MnAuAg [I4mm] by HSEsol -> calculated band gap 0.00 eV
MgAg2SiSSe3 [Cm], Br(Se) (site 1 of 2), sublattice concentration 1/12 by TASK -> net spin moment of the cell 0.992 μB, largest spin moment on one atom 0.316 μB